Simulation summary

Compound  Space group  System  Method  Remark  Result
YTi2Al6  P6/mmm  -  MACE-MPA-0 (machine-learned potential)  -  lowest zone-center optical phonon frequency (negative if imaginary) 87.81 cm-1
Ba$_4$P$_2$O  Cmce, no. 64  biaxially strained by +0.5% in the (001) plane  r2SCAN  without LO-TO splitting  highest Γ-point phonon frequency 385 cm-1